r2SCAN run on NbRhZn2 (Pmmn, No. 59) finished: Fermi-level density of states = 0.27 per eV per atom
r²SCAN+U run on NiRuF5 (C2/c, No. 15) finished: band gap pressure coefficient = -17.9 meV/GPa, calculated band gap volume deformation potential = 0.30 eV, calculated a_V (lowest direct gap) = 0.29 eV, slope of ln(magnetic moment) vs. ln(volume) = 0.00, bulk modulus −V(∂P/∂V) = 17.0 GPa
r2SCAN run on Zr4MoPt (F-43m) finished: average volume per atom = 21.3 Å³ per atom
r²SCAN+rVV10 shifted to the HSE06 gap run on DyCdInCl6 (P-31c, No. 163) (remark: 4f levels left out) finished: optical absorption edge at 1 μm⁻¹ (direct transitions only) = 3.96 eV, calculated optical absorption onset relative to E_g = 0.19 eV, optical absorption edge at 10 μm⁻¹ (direct transitions only) = 4.76 eV, direct-transition absorption coefficient α(589 nm) = 0.00 per μm, maximum theoretical PV efficiency for a 0.5-micrometer-thick absorber (direct absorption only) = 0.2 %
HSE06 run on Sr2MgNbO6 (Fm-3m, No. 225) finished: maximum absolute local magnetic moment on O (atomic-sphere integration) = 0.18 μ_B
r2SCAN run on Mg12Ag6Al (R-3) finished: L* = 93, redness (a*) = 0.00, b* coordinate in CIELAB colour space = 0.00, chroma (C*_ab) = 1
r²SCAN+rVV10 run on Sr2Sb2Te (I4/mmm, No. 139) finished: spectral width of the hyperbolic regime = 1.95 eV, average interband dielectric loss factor ε″ over the 800–2500 nm band = 5.8
r2SCAN run on ordered La2Mg0.5Zn0.5 (P4/mmm, No. 123) finished: electric field gradient V_zz at Mg = -0.06 ×10²¹ V/m², η_Q(Mg) = 0.00, magnitude of the Mg quadrupole coupling constant = 0.270 MHz, frequency of the uppermost Mg NQR line = 0.081 MHz, electric field gradient V_zz at Zn = -1.69 ×10²¹ V/m², η_Q(Zn) = 0.00
r²SCAN+rVV10 run on C15H16AlN3O (P-1) finished: electron effective mass for density of states calculations = 5.1 m_e, effective density of states for electrons at T = 300 K = 2.9e+20 per cm³, gap to the next-higher conduction band = 0.01 eV, effective mass (holes) = 6.0 m_e, hole DOS mass m_dh = 5.6 m_e, N_V (300 K) = 3.3e+20 per cm³
r²SCAN+SOC run on Rb3PaF8 (I4/mmm, No. 139) finished: hole-band spin splitting = 0.00 meV, spin-splitting parameter α of the valence band = 0.00 eV Å, spin splitting Δ_CB = 0.00 meV, conduction-band spin-splitting coefficient α = 0.00 eV Å
r²SCAN+rVV10 run on ordered Cs1.5Rb0.5KAs (P3m1, No. 156) finished: average partial charge on cesium by Bader partitioning = 0.60 e, average partial charge on rubidium by Bader partitioning = 0.68 e, average partial charge on potassium by Bader partitioning = 0.70 e, average partial charge on arsenic by Bader partitioning = -1.94 e
r²SCAN shifted to the HSE06 gap run on CrPaSe4 (C2/c) finished: calculated optical absorption onset relative to E_g = 0.33 eV, optical absorption edge at 10 μm⁻¹ (direct transitions only) = 1.61 eV, direct-transition absorption coefficient α(589 nm) = 29 per μm, maximum theoretical PV efficiency for a 0.5-micrometer-thick absorber (direct absorption only) = 24.8 %
r²SCAN+rVV10 run on RbCaCdCl5 (C2/c) finished: electron effective mass m_e* along the b direction = 0.51 m_e, effective electron mass at 2° to the [101] direction = 0.53 m_e, effective electron mass at 3° to the [10−1] direction = 0.63 m_e
r2SCAN run on Ni9GeAs2 (P4/mmm, No. 123) finished: E_form = -0.16 eV per atom
r2SCAN run on Na3Ce2NpS6 (C2/m, No. 12) finished: electron band mass = 1.00 m_e
r2SCAN run on PdAuAl2 (P4/mmm, No. 123) finished: N(E_F) with SOC = 0.21 per eV per atom
r2SCAN run on CsCO2F (P21/m, No. 11) finished: E_form = -1.96 eV per atom
r²SCAN+U run on CeTiF6 (Immm, No. 71) finished: magnetic moment per atom = 0.25 μB per atom
r2SCAN run on CaNb3Se6 (P63/mcm, No. 193) finished: calculated band gap = 0.00 eV
r2SCAN run on Ce2Fe12P7 (P-6, No. 174) (remark: metallic, and in good metals electrons carry most of the heat) finished: bulk-to-shear modulus ratio = 1.26, longitudinal elastic wave velocity (v_l) = 6.30 km/s, S-wave velocity V_S = 3.91 km/s, Debye sound velocity v_D = 4.31 km/s, Debye temperature T_D = 554 K, amorphous limit of the lattice thermal conductivity = 1.5 W/m-K
r²SCAN+rVV10 run on C23H14O (P-1, No. 2) finished: energy separation between the two highest valence bands = 0.13 eV
r²SCAN+rVV10 run on SrAu2Bi4 (Cmmm) finished: ε_1 at 633 nm = -14, dielectric loss factor ε″ at 633 nm wavelength = 13
r²SCAN+U run on Zn3CoAl8O16 (P-4m2, No. 115) finished: largest local spin moment inside an integration sphere = 2.50 μ_B
r²SCAN+rVV10 shifted to the HSE06 gap run on C20H16N2O (P-1, No. 2) finished: long-wavelength refractive index = 1.87, high-frequency relative permittivity = 3.51, refractive index at a wavelength of 589 nm = 1.95, optical birefringence (λ → ∞) = 0.233, Δn at 589 nm = 0.267, Abbe number V_d = 15